First-principles data

Hg2Zn (P-3m1) by mTASK → density of states N(E) averaged over approximately EF ± 0.2 eV 0.271 states/eV per atom
Mo2GeSi3 (Amm2) by r2SCAN+SOC → density of states N(E) averaged over approximately EF ± 0.2 eV 0.074 states/eV per atom
Ti2S (P-3m1) by LAK → density of states N(E) averaged over approximately EF ± 0.2 eV 0.396 states/eV per atom, Fermi-surface average of vF 2.602 10⁵ m/s
SnRh2Y (I4/mmm), [110]–[001] shear strain: +4.5% by HSE06 → density of states N(E) averaged over approximately EF ± 0.2 eV 0.261 states/eV per atom, Fermi-surface average of vF 7.590 10⁵ m/s, strain energy 7.875 meV per atom, shear stress τ 3.214 GPa
2H-TaS2 (P63/mmc), +3% uniaxial strain along [11-20], other dimensions held by BEEF-vdW → density of states N(E) averaged over approximately EF ± 0.2 eV 0.846 states/eV per atom, strain energy 9.746 meV per atom, uniaxial normal stress (compression negative) 4.889 GPa
HfTe2 (P63mc) by MS2 → density of states N(E) averaged over approximately EF ± 0.2 eV 0.262 states/eV per atom
NiPdO2 (R-3m) by LDA → density of states N(E) averaged over approximately EF ± 0.2 eV 0.608 states/eV per atom, Fermi-surface average of vF 3.156 10⁵ m/s
Hf3Ru (Immm) by HSE06 → density of states N(E) averaged over approximately EF ± 0.2 eV 0.602 states/eV per atom, Fermi-surface average of vF 3.744 10⁵ m/s